Computed values

Task: estimate the DFT-r2SCAN result for the Ga2AsP (001)/Ni2B interface.
Answer: interfacial energy per unit area (γ_int) 1.22 J/m²

Task: estimate the DFT-r2SCAN result for the F-terminated diamond (110)/YSi interface.
Answer: interfacial energy per unit area (γ_int) -9.72 J/m²

Task: estimate the DFT-r2SCAN result for the β-Ga2O3 (-201)/MgCu2 interface.
Answer: interfacial energy per unit area (γ_int) -2.32 J/m²

Task: estimate the DFT-r2SCAN result for TiAl3 on GaN(0001).
Answer: interfacial energy per unit area (γ_int) -0.94 J/m²

Task: estimate the DFT-r2SCAN result for Zr on InGaP2(110).
Answer: interfacial energy per unit area (γ_int) -2.04 J/m²

Q: What does DFT-r2SCAN give for the 4H-SiC (000-1)/NiSb2 interface?
A: The interfacial energy per unit area (γ_int) is 1.70 J/m².

Q: What does DFT-r2SCAN give for the AlGaSb2 (110)/RhGe interface?
A: The interfacial energy per unit area (γ_int) is 0.45 J/m².

Q: What does DFT-r2SCAN give for the β-Ga2O3 (001)/NbPt2 interface?
A: The interfacial energy per unit area (γ_int) is 1.66 J/m².

Q: What does DFT-r2SCAN give for the GaSb (110)/V interface?
A: The interfacial energy per unit area (γ_int) is 0.62 J/m².

Q: What does DFT-r2SCAN give for IrSn2 on Ge(110)?
A: The interfacial energy per unit area (γ_int) is 0.82 J/m².

Task: estimate the DFT-r2SCAN result for the Ge (001)/ScCo interface.
Answer: interfacial energy per unit area (γ_int) 0.03 J/m²

Task: estimate the DFT-r2SCAN result for the ZnSe (110)/Sr interface.
Answer: interfacial energy per unit area (γ_int) -3.85 J/m²